m-HfO2, Ba at the Hf position next to interstitial Cu (Ba_{Hf}–Cu_{i}), charge 0, spin 1/2, about C1 symmetry, nucleus: Hf with 7 O at 2.06 to 2.22 Å and 1 Cu at 2.55 Å, 2.55 Å from the atom with the most spin; r²SCAN on HSE06 geometries (remark: hardly checked against measurements for such a metal; the isotropic part lacks core polarization); ¹⁷⁷Hf isotropic hyperfine parameter a_iso -6.15 MHz; ¹⁷⁷Hf anisotropic hyperfine parameter b (A∥ = a + 2b) -0.31 MHz